Mo2NiPt [P2/m], m/n superlattice, m = 4, n = 4 by r2SCAN -> mean distance from Pt to its 12 nearest neighbours 2.742 Å, mean distance from Ni to its 12 nearest neighbours 2.675 Å